At the r²SCAN+rVV10 level, a 5-atom Co cluster on hydroxylated monoclinic HfO2(-111), with 2.3 terminal OH and 2.3 bridging OH per nm² (lowest form found, unreacted with the surface) (remark: this method missed its lab check) shows a binding energy per atom against isolated adatoms (positive if bound) of 0.97 eV, an energy to detach one atom as an isolated adatom of 1.31 eV and a binding energy per atom against free atoms (positive if bound) of 3.07 eV. According to r²SCAN+rVV10, W_5 cluster on uncovered β-Si3N4(0001) (minimum-energy configuration found, non-reacted with the surface) (remark: this method missed its lab check; the intact adatom is only metastable; the surface is metastable, as it has a lower form; the flat form isn't level) has a binding energy per atom against isolated adatoms (positive if bound) of -0.10 eV and an energy to detach one atom as an isolated adatom of -0.19 eV. According to r²SCAN+rVV10, a 4-atom Ir cluster on the bare m-ZrO2(-111) surface (minimum-energy configuration found, non-reacted with the surface) (remark: this method missed its lab check; rests on an intact structure that is metastable against reacting with the surface) has a binding energy per atom against isolated adatoms (positive if bound) of 1.82 eV, an energy to detach one atom as an isolated adatom of 2.48 eV and an energy to split into adsorbed clusters of 2 and 2 atoms of 2.82 eV. At the PBEsol level, Bi6 cluster on Pt(111) (minimum-energy configuration found, non-reacted with the surface) (remark: the same calculation in r2SCAN+rVV10 missed its lab check; a larger cell may hold a lower, longer shape) shows a binding energy per atom against isolated adatoms (positive if bound) of -0.53 eV, an energy to detach one atom as an isolated adatom of -1.05 eV, a binding energy per atom against free atoms (positive if bound) of 4.26 eV, an energy to split into adsorbed clusters of 4 and 2 atoms of -1.44 eV and an energy to split into adsorbed clusters of 3 and 3 atoms of -1.28 eV. According to rev-vdW-DF2, a 2-atom Mg cluster on bare InP(110) (lowest form found, unreacted with the surface) (remark: the same calculation in r2SCAN+rVV10 missed its lab check; the intact adatom is only metastable; the flat form isn't level) has a binding energy per atom against isolated adatoms (positive if bound) of -0.21 eV and an energy to detach one atom as an isolated adatom of -0.43 eV. According to r²SCAN+rVV10, a 4-atom Cu cluster on α-cristobalite SiO2(101) with 4.9 single silanols per nm² (lowest form found, unreacted with the surface) (remark: this method missed its lab check; the intact adatom is only metastable; the flat form isn't level) has a binding energy per atom against isolated adatoms (positive if bound) of 1.37 eV. According to RPBE, an adsorbed In 6-mer on O-modified W(110) (2×1 adlayer, θ = 1/2, threefold-coordinated sites) (minimum-energy configuration found, non-reacted with the surface) (remark: the same calculation in r2SCAN+rVV10 missed its lab check; a larger cell may hold a lower, longer shape; the flat form isn't level) has a binding energy per atom against isolated adatoms (positive if bound) of -0.10 eV, a binding energy per atom against free atoms (positive if bound) of 1.97 eV and an energy to split into adsorbed clusters of 3 and 3 atoms of -0.55 eV. According to rev-vdW-DF2, the AlN(10-10)-supported Re_5 cluster (bare support) (minimum-energy configuration found, non-reacted with the surface) (remark: the same calculation in r2SCAN+rVV10 missed its lab check; a larger cell may hold a lower, longer shape) has a binding energy per atom against isolated adatoms (positive if bound) of 2.57 eV, an energy to detach one atom as an isolated adatom of 3.17 eV, an energy per atom relative to the bulk metal of 2.62 eV, a binding energy per atom against free atoms (positive if bound) of 5.47 eV and an energy to split into adsorbed clusters of 3 and 2 atoms of 3.11 eV. According to RPBE, an adsorbed Cu_3 cluster on the clean (001) surface of C54-type TiSi2 (lowest-energy configuration found, surface reaction allowed) (remark: the same calculation in r2SCAN+rVV10 missed its lab check; may include a change of the surface itself; it reacts with the surface, and a lower structure may well be missing; the thin slab distorts; the surface is metastable, as it has a lower form) has a binding energy per atom against isolated adatoms (positive if bound) of -0.13 eV, an energy per atom relative to the bulk metal of -0.36 eV and a binding energy per atom against free atoms (positive if bound) of 3.39 eV. According to RPBE, Mn_4 cluster on the bare WC(0001) surface with W as the outermost layer (minimum-energy configuration found, non-reacted with the surface) (remark: the same calculation in r2SCAN+rVV10 missed its lab check) has a binding energy per atom against isolated adatoms (positive if bound) of 0.31 eV, an energy to detach one atom as an isolated adatom of 0.26 eV, a binding energy per atom against free atoms (positive if bound) of 2.87 eV and an energy to split into adsorbed clusters of 2 and 2 atoms of 0.87 eV. At the RPBE level, the RuAl(110)-supported Re_4 cluster (bare support) (minimum-energy configuration found, non-reacted with the surface) (remark: the same calculation in r2SCAN+rVV10 missed its lab check) shows a binding energy per atom against isolated adatoms (positive if bound) of 0.78 eV, an energy to detach one atom as an isolated adatom of 1.70 eV, an energy per atom relative to the bulk metal of 1.40 eV, a binding energy per atom against free atoms (positive if bound) of 5.65 eV and an energy to split into adsorbed clusters of 2 and 2 atoms of 1.36 eV. At the RPBE level, Mg2 cluster on Ti(0001) (minimum-energy configuration found, non-reacted with the surface) (remark: the same calculation in r2SCAN+rVV10 missed its lab check; the slab's magnetism may be an artefact) shows a binding energy per atom against isolated adatoms (positive if bound) of -0.02 eV, an energy to detach one atom as an isolated adatom of -0.05 eV, an energy per atom relative to the bulk metal of -0.28 eV and a binding energy per atom against free atoms (positive if bound) of 1.61 eV. At the rev-vdW-DF2 level, a 5-atom Cu cluster on the bare m-WO3(001) surface (minimum-energy configuration found, non-reacted with the surface) (remark: the same calculation in r2SCAN+rVV10 missed its lab check) shows a binding energy per atom against isolated adatoms (positive if bound) of -0.45 eV, an energy to detach one atom as an isolated adatom of -0.70 eV, an energy per atom relative to the bulk metal of 0.91 eV, a binding energy per atom against free atoms (positive if bound) of 2.69 eV and an energy to split into adsorbed clusters of 3 and 2 atoms of -0.19 eV. At the PBEsol level, Zn_2 cluster on monolayer MoTe2 (minimum-energy configuration found, non-reacted with the surface) (remark: the same calculation in r2SCAN+rVV10 missed its lab check) shows a binding energy per atom against isolated adatoms (positive if bound) of 0.13 eV, an energy to detach one atom as an isolated adatom of 0.27 eV, an energy per atom relative to the bulk metal of 1.24 eV and a binding energy per atom against free atoms (positive if bound) of 0.34 eV. At the r²SCAN+rVV10 level, Pd_4 cluster on monolayer MoSe2 (minimum-energy configuration found, non-reacted with the surface) (remark: this method missed its lab check) shows a binding energy per atom against isolated adatoms (positive if bound) of 0.25 eV, an energy to detach one atom as an isolated adatom of 0.50 eV, a binding energy per atom against free atoms (positive if bound) of 2.73 eV and an energy to split into adsorbed clusters of 2 and 2 atoms of 0.82 eV. According to RPBE, the RuO2(110)-supported Pt_4 cluster (bare support) (minimum-energy configuration found, non-reacted with the surface) (remark: the same calculation in r2SCAN+rVV10 missed its lab check; the slab's magnetism may be an artefact) has a binding energy per atom against isolated adatoms (positive if bound) of 1.01 eV, an energy to detach one atom as an isolated adatom of 1.70 eV, an energy per atom relative to the bulk metal of 1.21 eV, a binding energy per atom against free atoms (positive if bound) of 3.61 eV and an energy to split into adsorbed clusters of 2 and 2 atoms of 1.56 eV. According to PBEsol, Bi_2 on unpassivated Si(100) p(2×2) (buckled-dimer reconstruction) (minimum-energy configuration found, non-reacted with the surface) (remark: the same calculation in r2SCAN+rVV10 missed its lab check) has a binding energy per atom against isolated adatoms (positive if bound) of 0.83 eV, an energy to detach one atom as an isolated adatom of 1.65 eV and a binding energy per atom against free atoms (positive if bound) of 3.70 eV. According to r²SCAN+rVV10, Sn ad-cluster of 4 atoms on a freestanding MoS2 sheet one layer thick, lacking one in 16 of its top S atoms (minimum-energy configuration found, non-reacted with the surface) (remark: this method missed its lab check; each separated part has a vacancy of its own; the flat form isn't level) has a binding energy per atom against isolated adatoms (positive if bound) of -0.50 eV, an energy to detach one atom as an isolated adatom of -0.42 eV and an energy to split into adsorbed clusters of 2 and 2 atoms of -0.66 eV. According to r²SCAN+rVV10, a 6-atom Pt cluster on Rh(111) (lowest form found, unreacted with the surface) (remark: this method missed its lab check; a larger cell may hold a lower, longer shape; the program warned about an electronic state; the slab's magnetism may be an artefact) has a binding energy per atom against isolated adatoms (positive if bound) of 0.68 eV, an energy to detach one atom as an isolated adatom of 1.29 eV, an energy per atom relative to the bulk metal of 0.47 eV, a binding energy per atom against free atoms (positive if bound) of 5.64 eV, an energy to split into adsorbed clusters of 4 and 2 atoms of 1.87 eV and an energy to split into adsorbed clusters of 3 and 3 atoms of 1.42 eV. At the r²SCAN+rVV10 level, Bi3 cluster on Co(0001) (minimum-energy configuration found, non-reacted with the surface) (remark: this method missed its lab check; a larger cell may hold a lower, longer shape) shows a binding energy per atom against isolated adatoms (positive if bound) of 0.06 eV and an energy to detach one atom as an isolated adatom of 0.11 eV. At the PBEsol level, a 6-atom Al nanocluster on a bare rutile TiO2(110) support (minimum-energy configuration found, non-reacted with the surface) (remark: the same calculation in r2SCAN+rVV10 missed its lab check; an atom lies within the surface; a much lower form counts as reacted only by a slightly stretched bond; includes the cost of raising sunken adatoms to the surface; the intact adatom is only metastable; rests on an intact structure that is metastable against reacting with the surface; the program warned about an electronic state; depends on the slab's thickness) shows a binding energy per atom against isolated adatoms (positive if bound) of -1.34 eV. According to PBEsol, Mg5 cluster on Al(111) (minimum-energy configuration found, non-reacted with the surface) (remark: the same calculation in r2SCAN+rVV10 missed its lab check) has a binding energy per atom against isolated adatoms (positive if bound) of 0.31 eV, an energy to detach one atom as an isolated adatom of 0.42 eV, an energy per atom relative to the bulk metal of 0.21 eV, a binding energy per atom against free atoms (positive if bound) of 1.51 eV and an energy to split into adsorbed clusters of 3 and 2 atoms of 0.59 eV. According to RPBE, a 5-atom In cluster on Ag(111) (lowest form found, unreacted with the surface) (remark: the same calculation in r2SCAN+rVV10 missed its lab check; a larger cell may hold a lower, longer shape) has a binding energy per atom against isolated adatoms (positive if bound) of 0.22 eV, an energy to detach one atom as an isolated adatom of 0.38 eV, a binding energy per atom against free atoms (positive if bound) of 1.93 eV and an energy to split into adsorbed clusters of 3 and 2 atoms of 0.56 eV. At the PBEsol level, Re4 cluster on Cu(111) (minimum-energy configuration found, non-reacted with the surface) (remark: the same calculation in r2SCAN+rVV10 missed its lab check) shows a binding energy per atom against isolated adatoms (positive if bound) of 2.86 eV, an energy to detach one atom as an isolated adatom of 4.37 eV, an energy per atom relative to the bulk metal of 2.60 eV, a binding energy per atom against free atoms (positive if bound) of 6.18 eV and an energy to split into adsorbed clusters of 2 and 2 atoms of 4.43 eV. At the HSE06+D3(BJ)//r²SCAN+rVV10 level, a 4-atom Cu cluster on bare Ge(100), with buckled dimers (p(2×2)) (lowest form found, unreacted with the surface) (remark: the same calculation in r2SCAN+rVV10 missed its lab check; an atom lies within the surface; includes the cost of raising sunken adatoms to the surface) shows a binding energy per atom against isolated adatoms (positive if bound) of 0.10 eV. According to RPBE, Ti_2 cluster on uncovered β-Mo2N(001) (minimum-energy configuration found, non-reacted with the surface) (remark: the same calculation in r2SCAN+rVV10 missed its lab check; rests on an intact structure that is metastable against reacting with the surface) has a binding energy per atom against isolated adatoms (positive if bound) of 0.22 eV and an energy to detach one atom as an isolated adatom of 0.45 eV. According to PBEsol, Pd_6 on TiN(111):F, with F in all sites of the next N layer (minimum-energy configuration found, non-reacted with the surface) (remark: the same calculation in r2SCAN+rVV10 missed its lab check; rests on an intact structure that is metastable against reacting with the surface; the program warned about an electronic state; an idealized termination) has a binding energy per atom against isolated adatoms (positive if bound) of 1.33 eV, an energy to detach one atom as an isolated adatom of 2.31 eV, an energy per atom relative to the bulk metal of 2.13 eV, a binding energy per atom against free atoms (positive if bound) of 2.32 eV and an energy to split into adsorbed clusters of 4 and 2 atoms of 4.22 eV. According to HSE06+D3(BJ)//r²SCAN+rVV10, a 6-atom Mg cluster on monolayer 1T-HfS2 (lowest form found, unreacted with the surface) (remark: the same calculation in r2SCAN+rVV10 missed its lab check; the program warned about an electronic state) has a binding energy per atom against isolated adatoms (positive if bound) of 0.12 eV. At the r²SCAN+rVV10 level, a 3-atom Sn cluster on bare TiC(100) (lowest form found, unreacted with the surface) (remark: this method missed its lab check) shows a binding energy per atom against isolated adatoms (positive if bound) of 0.86 eV, an energy to detach one atom as an isolated adatom of 1.22 eV and a binding energy per atom against free atoms (positive if bound) of 3.72 eV. At the rev-vdW-DF2 level, a cluster of 4 In atoms on a single layer of 1T-PtSe2 (minimum-energy configuration found, non-reacted with the surface) (remark: the same calculation in r2SCAN+rVV10 missed its lab check) shows a binding energy per atom against isolated adatoms (positive if bound) of 0.07 eV, an energy to detach one atom as an isolated adatom of 0.20 eV, a binding energy per atom against free atoms (positive if bound) of 1.89 eV and an energy to split into adsorbed clusters of 2 and 2 atoms of 0.36 eV. At the r²SCAN+rVV10 level, a 2-atom W cluster on bare Si0.5Ge0.5(100), with buckled dimers (p(2×2)) (lowest form found, including any reaction with the surface) (remark: this method missed its lab check; may include a change of the surface itself; it reacts with the surface, and a lower structure may well be missing) shows a binding energy per atom against isolated adatoms (positive if bound) of 0.50 eV. At the HSE06+D3(BJ)//r²SCAN+rVV10 level, Co_2 on clean α-MoO3(010) (minimum-energy configuration found, non-reacted with the surface) (remark: the same calculation in r2SCAN+rVV10 missed its lab check; an atom lies within the surface; may include a change of the surface itself; includes the cost of raising sunken adatoms to the surface) shows a binding energy per atom against isolated adatoms (positive if bound) of -0.41 eV and an energy to detach one atom as an isolated adatom of -0.81 eV.